First-principles data

| Compound | Symmetry | System | Method | Result |
|---|---|---|---|---|
| InScN₂ | P3m1 | (0001) in-plane biaxial strain of +2%, no out-of-plane cell relaxation | PBEsol | energy relative to the unstrained cell 11.82 meV/atom; mean in-plane stress, positive in tension 6.367 GPa |
| Ba3Zr2TiO9 | P4/mmm | +0.5% uniaxial strain along [110] | PBEsol | energy relative to the unstrained cell 0.253 meV/atom; uniaxial stress, positive in tension 1.249 GPa |
| Zn₂SSe | P3m1 | (0001) in-plane biaxial strain of +4.5%, no out-of-plane cell relaxation | LDA | energy relative to the unstrained cell 42.83 meV/atom; mean in-plane stress, positive in tension 6.787 GPa |
| copper gallium diselenide | P6₃/mmc | under biaxial strain of -3% in the (0001) plane | PBEsol | energy relative to the unstrained cell 13.47 meV/atom; mean in-plane stress, positive in tension -3.320 GPa |
| indium monoselenide | - | freestanding sheet, in-plane strain: +4.8%, biaxial | PBE | energy relative to the unstrained cell 27.59 meV/atom; mean in-plane stress, positive in tension 2.508 N/m |
| 2H-tungsten diselenide | P6₃/mmc | under biaxial strain of +2.4% in the (0001) plane | PET-OMat-S+D3(BJ) (machine-learned potential) | energy relative to the unstrained cell 15.23 meV/atom; mean in-plane stress, positive in tension 4.942 GPa |
| InAlN2 | Pmc21 | +2.4% biaxial strain in the (001) plane | LDA | energy relative to the unstrained cell 14.87 meV/atom; mean in-plane stress, positive in tension 7.666 GPa |
| Si₅C₃Ge₂ | Cm | +3.6% [001] uniaxial strain | PET-OMat-S (machine-learned potential) | energy relative to the unstrained cell 9.992 meV/atom; uniaxial stress, positive in tension 4.775 GPa |